DFT results

DFT-PBEsol run on GaNbO₄ (#12), Zn on the Ga site (Zn_Ga), 16.7% Zn finished: total magnetic moment per cell = 1 μ_B, maximum site-projected spin moment = 0.202 μ_B
GAM run on Ca3V2O8 (C2/m), Co substituting for V, 1 in 8 finished: total magnetic moment per cell = 3.999 μ_B, maximum site-projected spin moment = 2.308 μ_B
DFT-r2SCAN run on MgCd3SeTe3 (Amm2), Br substituting for Se, 1 in 4 finished: unit-cell edge length a = 4.604 Å, unit-cell parameter b = 9.133 Å, lattice constant c = 12.90 Å, mean dopant-site bond length (CN = 4) = 2.948 Å, relative change in mean atomic volume = 2.138 %
DFT-r2SCAN run on Pd₅Cu₄ (110) surface (#139), 22.7 Å film finished: mean density of states in a window of roughly ±0.2 eV centred on EF = 0.725 states/eV per atom
HSE03 run on CaAuZn3 (I4mm), (100) surface, 4.1 Å film finished: workfunction = 3.42 eV
r2SCAN+D3(BJ) run on TaSnSe₄ (#12), free-standing 2D crystal, 2 layers finished: mean nearest-neighbour distance = 2.602 Å, vertical distance between the top and bottom atoms = 9.178 Å, mean spacing of neighbouring layers = 6.072 Å
r2SCAN+rVV10 run on Ti₆N₂O (#162) finished: mean density of states in a window of roughly ±0.4 eV centred on EF = 0.660 states/eV per atom
DFT-r2SCAN run on LiCaCoH6 (F-43m) finished: mean atomic volume = 8.5 Å3/atom
DFT-HSE06 run on InCu₃O₂ (110) surface (#64), 11.4 Å film finished: calculated band gap = 0.93 eV
DFT-r2SCAN run on Ti₅Cr (100) surface (#65), 8.9 Å film finished: mean density of states in a window of roughly ±0.2 eV centred on EF = 1.327 states/eV per atom
DFT-r2SCAN run on perovskite RbCaH₃ finished: hole effective mass (harmonic mean over directions) = 1.638 m_e, Hill shear modulus = 20.66 GPa, Hill Young's modulus EH = 48.96 GPa, second-order elastic constant C11 = 56.14 GPa, second-order elastic constant C12 = 10.74 GPa, second-order elastic constant C44 = 19.41 GPa
PET-MAD-S 1.6 (machine-learned potential) run on CaScTaIr₂ (#119) finished: Hill shear modulus = 31.51 GPa, Hill Young's modulus EH = 86.72 GPa, second-order elastic constant C11 = 158.8 GPa, second-order elastic constant C12 = 86.61 GPa, second-order elastic constant C13 = 94.69 GPa, second-order elastic constant C33 = 185.6 GPa
r2SCAN+rVV10 run on modified-fluorite RuO₂ finished: mean density of states in a window of roughly ±0.4 eV centred on EF = 0.500 states/eV per atom
PET-OMat-S (machine-learned potential) run on K₃YCl₆ (#148), neutral Ne in an interstitial position (Neᵢ), 30-atom cell, from the pure elements (remark: doubtful: the cell, or its vacuum, may be too small for this result) finished: defect formation enthalpy ΔHf = 0.54 eV
WC run on thortveitite-type Sc₂Ge₂O₇, Ag on the Ge site (Ag_Ge), 1 in 6 finished: calculated largest spacing between adjacent energy levels near the Fermi level = 2.707 eV, calculated electronic gap between occupied and empty levels = 0.239 eV
rMS-RPBEl run on Ca2Zn2SiGe (P-6m2) (remark: doubtful: the average over energy may be far from the value at the Fermi level itself, and can even change the other way) finished: mean density of states in a window of roughly ±0.4 eV centred on EF = 0.260 states/eV per atom
HLE16 run on SnGe4SSe4 (R3m), (11-20) surface, 7.9 Å film finished: calculated band gap = 1.50 eV
WC run on La₃CuO₆, slab model of the (110) surface, about 10 Å thick (on the ordered crystal's own axes), with S for the outermost O finished: calculated Eg (direct) = 0.565 eV
DFT-PBEsol run on U₃Ru₂NiAl₃ (#157), neutral H in an interstitial position (Hᵢ), 27-atom cell finished: mean density of states in a window of roughly ±0.4 eV centred on EF = 1.708 states/eV per atom, degree of spin polarisation around EF = 48.27 %, total magnetic moment per cell = 13.75 μ_B, maximum site-projected spin moment = 1.347 μ_B
PET-OMat-S+D3(BJ) (machine-learned potential) run on YHfCoAs₂ (#186) finished: Hill shear modulus = 70.98 GPa, Hill Young's modulus EH = 178.6 GPa, second-order elastic constant C11 = 224.4 GPa, second-order elastic constant C12 = 105.9 GPa, second-order elastic constant C13 = 68.96 GPa, second-order elastic constant C33 = 185.2 GPa
rev-vdW-DF2 run on SnHgSe₂ (#160) finished: formation enthalpy = -0.16 eV atom⁻¹
rVV10+SOC run on BaBePH (11-20) surface (#156), 9.9 Å film finished: valence band maximum below the vacuum level = 3.74 eV
DFT-HSE06 run on AgHg₂InS₄ (#121), Al on the Hg site (Al_Hg), 1 in 8 finished: calculated largest spacing between adjacent energy levels near the Fermi level = 0.994 eV, calculated electronic gap between occupied and empty levels = 0.000 eV
DFT-r2SCAN run on Sc2Zr3C4 (C2/m) finished: mean atomic volume = 14.6 Å3/atom